First-principles data

aqueous Si-Ge scission with OH⁻ as the etching species (SiF3-Ge(SiH3)3 cluster for SiGe), 3 additional explicit water molecules, 1 M etchant, associative mechanism
functional: ωB97M-V/SMD//B3LYP-D4
remark: this method missed its lab check
electronic energy of the fourth intermediate relative to the separated reactants (with the bond broken and a new group on the center): -150.4 kJ/mol
ΔE_elec(TS5), H transfer, referenced to separated reactants: -137.9 kJ mol⁻¹
relative electronic energy of the product complex (separated reactants set to zero): -230.4 kJ mol⁻¹

Al in Fm-3m, Mo-O pair (Mo on Al's site and interstitial O), 108-atom host supercell
functional: PBEsol on rescaled r2SCAN geometries
remark: not checked against measurements; may not be converged with the k-mesh
E_b of the most stable configuration found (E_b > 0 for attraction): 0.047 eV

P vacancy point defect near the junction of InP(001) and In0.5Ga0.5As lattice-coherent with it in the plane, 8.2 Å inside the InP layer from interface no. 1, 4-fold In coordination
functional: r2SCAN
remark: one site in one model; one charge is only metastable; the same calculation in HSE06 missed its lab check
E_t − E_v (+1/0), In0.5Ga0.5As: 0.40 eV
E_t − E_v (+1/-1), In0.5Ga0.5As: 0.33 eV
E_t − E_v (0/-1), In0.5Ga0.5As: 0.26 eV

diamond cubic Si in Fd-3m, I on Si's site, charge +1
functional: HSE06 (partly with r2SCAN force constants) + T-matrix
remark: not checked against measurements; rough, as its electronic state depends on the k-points
ν_res, lowest resonant scattering frequency of phonons, sharp or broad, from phase shifts: 2.1 THz

AsGa in F-43m, interstitial Ni at the Ga core of the 90° Shockley partial, Burgers vector 1/6⟨112⟩, line along ⟨110⟩, glide plane (111), core structure: glide set, with the double-period reconstruction, one defect per 16.0 Å of line
functional: r2SCAN
remark: not checked against measurements
+1/0 charge-state transition energy in the bulk crystal, away from the dislocation, referenced to the bulk valence band edge: 0.17 eV

amorphous indium zinc oxide with an atomic In:Zn ratio of 5:1, In atom (neighbours O at 2.10, 2.18, 2.23, 2.27 and 2.37 Å; H at 1.74 Å; nearest metal Zn at 3.14 Å; 1.74 Å from the defect) at interstitial H (charge -1; as H on metal; nearest metals In at 1.7 Å, In at 1.8 Å, In at 2.7 Å, Zn at 3.4 Å and Zn at 3.6 Å)
functional: r2SCAN ΔSCF
remark: not checked against measurements; a learned potential made the glass; usually not the lowest form at this charge; without the cell's charged background, about 0.2 eV higher per unit of positive charge
In 3d binding energy relative to the average for indium in the defect-free film: 0.07 eV

HfO4Zr in Pc, carbon–scandium complex (C_O–Sc_Hf), polar orthorhombic phase, Hf and Zr in alternate (001) planes, charge 0, spin 1/2, on the O site with 2 Hf and 1 Zr at a mean 2.11 Å, about C1 symmetry, nucleus: O with 2 Hf at 2.10 to 2.22 Å and 2 Zr at 2.12 to 2.34 Å, 4.64 Å from the atom with the most spin
functional: HSE06
remark: this charge is never the stable one
isotropic hyperfine parameter a for ¹⁷O: -6.27 MHz
anisotropic ¹⁷O hyperfine coupling constant b (A∥ = a + 2b): -1.37 MHz
nuclear quadrupole coupling constant of ¹⁷O: -1.30 MHz
η: 0.16
∫(ρ↑ − ρ↓) dV over the atom's Voronoi cell: 0.009 electrons
net s-electron spin within the atom's projector augmented-wave sphere: 0.001 electrons

gas-phase protolysis Si(CH3)(N(CH3)2)(NH2)2 + NH3 → Si(N(CH3)2)(NH2)3 + CH4
functional: PBE0-D3(BJ)//ωB97X-D3(BJ)
298 K reaction enthalpy: -66.7 kJ mol⁻¹

OH-covered a-SiO2 with 4.1 OH sites per nm², reaction O-H* + O-InCl2* → (O)2InCl* + HCl (later ligand exchange; following O-H* + InCl3 → O-InCl2* + HCl; the grafted In is bonded to one O and one OH of the surface), simulation cell of area 1.45 nm²
functional: RPBE//r2SCAN+rVV10
remark: not checked against measurements; may be largely strain; one patch of a glass that a learned potential made
energy of the separated products relative to the initial state: 1.44 eV
ΔE to the adsorbed products (before desorption): 1.43 eV
volatile by-product desorption energy: 0.01 eV

α-AlF3(01-12) decorated with a single added AlF3 unit, reaction Al(THF)* + THF(g) → Al(THF)2* at the added Al atom (originally bonded to 5 F), cell area 1.92 nm²
functional: rev-vdW-DF2//r2SCAN+rVV10
remark: not checked against measurements; a state may be metastable
ΔE_rxn for the ligand-uptake step: -1.50 eV

InGaZnO4 (amorphous, surface OH: 6.9 nm⁻²), band of the rock of SiH3 bonded to O (mixed with the skeletal bend at SiH3 bonded to O; 2 modes per cell) at the reacting site after the step O-H* + SiH3(NiPr2) → O-SiH3* + HNiPr2, simulation cell of 1.2 nm²
functional: r2SCAN+rVV10
remark: one small patch, and a learned potential made the glass; the product may have lower forms
fraction of the band's vibrational character from the assigned motion: 75 %

Al4AsSb3 in P-43m, bromine atom occupying an arsenic lattice site, chemically ordered alloy
functional: r2SCAN+rVV10 with HSE06 band edges
ZPL for capture of a valence-band hole (initial charge state +1): 1.08 eV
E_rel (h⁺ capture at q = +1): 0.46 eV
mean phonon energy E_ph for capture of a hole by the +1 charge state: 14 meV
HR factor S, lower limit (h⁺ capture, charge state +1): 32.5
classical activation barrier to radiationless hole capture at a centre of charge +1: 0.21 eV
emission bandwidth at 300 K for hole capture by a center of charge +1: 0.37 eV